{"compound": "As3 I3 Sc1 V1", "space_group": "Pm, no. 6", "system": "+2.4% biaxial strain in the (001) plane", "method": "PBE+D3(BJ)", "electronic DOS in a window of about ±0.2 eV centered on the Fermi energy [states/eV per atom]": 0.519, "degree of spin polarisation around EF [%]": 70.43, "maximum site-projected spin moment [μ_B]": 2.048, "E_strain [meV atom⁻¹]": 6.095, "direction-averaged in-plane stress σip (positive for tension) [GPa]": 1.398}
{"compound": "α-Ta2C", "space_group": "P-3m1, no. 164", "method": "PW91", "electronic DOS in a window of about ±0.2 eV centered on the Fermi energy [states/eV per atom]": 0.239, "average electron speed at the Fermi level [10⁵ m/s]": 4.392}
{"compound": "Bi1 O3 Ti1", "space_group": "Pm-3m, no. 221", "system": "at 2 GPa", "method": "GGA-PBEsol", "electronic DOS in a window of about ±0.2 eV centered on the Fermi energy [states/eV per atom]": 0.444}
{"compound": "S1 Se1 V1", "space_group": "P6_3mc, no. 186", "system": "on the lattice of MoSSe", "method": "GGA-PBEsol", "electronic DOS in a window of about ±0.2 eV centered on the Fermi energy [states/eV per atom]": 0.439, "degree of spin polarisation around EF [%]": -25.88, "maximum site-projected spin moment [μ_B]": 0.928}